Computed values

crystal  method  remark  bond dissociation enthalpy at 298 K [kJ/mol]  reaction entropy at 298 K and 1 bar [J/(mol K)]
the gas-phase reaction Al(nPr)Cl2 → AlCl2 + nPr  PBE0-D3(BJ)  not checked against measurements  316.3  179
gas-phase reaction BH2(OH) → BH(OH) + H  PBE0-D3(BJ)  not checked against measurements  416.9  116